Pb$_2$SbVO$_6$ (space group #38), biaxial ε$_∥$ = +0.75%, (100) plane by DFT (PBE) => d$_{max}$ from V to its first coordination shell 1.769 Å, out-of-plane strain ε$_⊥$ for the (100) orientation -0.284 %
vanadium(II) chloride (VCl$_2$) (space group #12), biaxial ε$_∥$ = +2.25%, (001) plane by PBE+D3(BJ) => d$_{max}$ from V to its first coordination shell 2.476 Å, out-of-plane strain ε$_⊥$ for the (001) orientation -1.817 %